Task: estimate the HSE06, as a correction to r2SCAN+rVV10 result for the (010) facet of monoclinic Ga3YN4 (No. 8).
Answer: IP (HSE06, most stable facet) 4.63 eV and EA (HSE06) 2.08 eV